{"formula": "Sr3Mg7Ga4", "sg": "C2/m", "xc": "DFT (r2SCAN)", "plasma frequency [eV]": 3.25, "rms Fermi velocity [×10⁵ m/s]": 4.67, "resistivity times mean free path [×10⁻¹⁶ Ω m²]": 22.9, "lowest plasma frequency [eV]": 2.98, "highest plasma frequency [eV]": 3.65, "resistivity times mean free path along best axis [×10⁻¹⁶ Ω m²]": 17.8}